Q: What does r²SCAN ΔSCF give for an O atom (of a hydroxyl; neighbours Zn at 2.05 Å (which has 4 O), In at 2.18 Å (6 O), In at 2.22 Å (5 O); H at 1.020 Å; 1.02 Å from the defect) at interstitial H (charge +1; as a hydroxyl; nearest metals Zn at 2.2 Å, In at 2.5 Å, Zn at 2.5 Å, In at 2.5 Å and In at 2.6 Å) in amorphous In-Ga-Zn oxide (In:Ga:Zn = 5:1:6) (remark: a learned potential made the glass; without the cell's charged background, about 0.2 eV higher per unit of positive charge)?
A: The O 1s XPS binding energy shift vs. the mean over O atoms in the defect-free film is 0.87 eV.

Q: What does DD-RSH-CAM give for Ba incorporated on the B sublattice (BaB) in cubic BAs (F-43m) (remark: this method missed its lab check on levels)?
A: The 300 K emission peak width (FWHM) for capture of a VBM hole by the -1 charge state is 0.24 eV.

Q: What does harmonic transition-state theory on optB88-vdW//rev-vdW-DF2 give for SiH3N(CH3)2(a) → SiH2N(CH3)2(a) + H(a) on Si-terminated t-WSi2(112) predosed to a coverage of 12.9 O atoms/nm² (slab cell with a surface area of 1.24 nm²) (remark: the same calculation in rev-vdW-DF2 missed its lab check on clean surfaces' barriers; the surface itself rearranges; may include a further rebuilding of the surface; any barrier to entering the layer is left out; may be too fast, as any rise to the separated fragments isn't counted)?
A: The log10 of the probability of reaction per impinging gas molecule at 300 °C, provided the layer does not block it is -4.4.

Task: estimate the r²SCAN with half a core hole result for an O atom (neighbours Ga at 1.84 Å (which has 4 O), Zn at 1.99 Å (4 O), In at 2.11 Å (6 O); 2.58 Å from the defect) at an O vacancy (charge 0; the missing O was bonded to 2 Ga and 1 Zn; nearest metals Ga at 1.5 Å, Ga at 1.6 Å, Zn at 2.2 Å, Zn at 3.6 Å and Zn at 3.6 Å) in amorphous multicomponent oxide with In, Ga and Zn cations in a mole ratio of 1:4:1 (remark: such values missed their lab check; a learned potential made the glass).
Answer: oxygen K-edge absorption threshold shift ΔE relative to the same atom in the absence of the defect 0.02 eV and O K-edge XAS centroid shift vs. the same atom in the defect-free structure -0.24 eV

Q: What does r²SCAN give for a complex of H at an interstitial site and Mg incorporated on the Sc sublattice (H_i–Mg_Sc) in C-type Sc2O3 (charge 0, C1 symmetry, atom: the defect's H, with 1 O and 1 Mg as neighbours)?
A: The Einstein wavenumber ν̃_E in the stiffest direction with the remaining atoms held fixed is 2733 cm^-1, the middle principal Einstein frequency of the atom with the rest of the lattice held fixed is 1170 cm^-1 and the lowest principal Einstein frequency of the atom with the rest of the lattice held fixed is 924 cm^-1.

Task: estimate the RPBE result for Br-doped Σ9 (114)[1-10] symmetric tilt grain boundary in bcc Mo (areal solute density 1/0.84 nm⁻²) (remark: the same calculation in r2SCAN missed its lab check).
Answer: impurity segregation energy from substitutional solution in bulk molybdenum, energetically most favourable site (negative if bound) -1.56 eV

Task: estimate the LDA result for polar o-HfO2 with 6.25% of the cations replaced by Ho and 1.56% of the O sites left vacant as compensation (at zero stress, one Hf30Ho2O63 SQS realization, spatially uniform switching, roles of polar and spacer layers exchanged) (remark: not checked against measurements).
Answer: energy of the switched state referenced to the as-built state, dopants staying on the same sites 17.5 meV per formula unit and Ps = ΔP/2 along the c axis 51.6 μC/cm2

Task: estimate the HSE06 ΔSCF on r²SCAN+rVV10 geometries result for an In atom (bonded to 3 C, and to O of the surface) of intact adsorbed InMe3 on hydroxylated MgO(111), with 13.1 bridging OH per nm² (coverage 1.09 per nm²) (remark: not checked against measurements).
Answer: In 3d5/2 core-level shift vs. In bonded to 3 C in gas-phase TMIn -3.26 eV